Computed values

formula & symmetry & method & remark & energy of mixing from W2B and W2Al in the I4/mcm structure [meV/atom] \\
\hline
W8Al3B & P422 & LAK & doubtful: it includes the strain energy of another functional's geometry & 43.36 \\